First-principles data

## InAlNSb(11-20) (space group No. 156), 5.8 Å slab
PBEsol results
electron work function: 4.75 eV

## ZrSiC2 (space group No. 156), vanadium dopant on a silicon site (site 2 of 2), 1/8 substitution
PBE results
theoretical largest spacing between adjacent energy levels near the Fermi level: 1.047 eV
theoretical HOMO-LUMO gap: 0.000 eV